With PBEsol+SOC, we obtain for Pt1 U1 in R-3m a density of states within about 0.2 eV of the Fermi level of 2.416 states/eV per atom and a largest spin moment on one atom of 0.042 μB.